{"formula": "Ba4In2O", "sg": "I41/amd", "case": "(101) surface", "xc": "r²SCAN", "surface energy [J m-2]": 0.51}
{"formula": "ScLa2Si2", "sg": "P4/mbm, No. 127", "xc": "r2SCAN+rVV10", "average volume per atom [Å³/atom]": 25.4}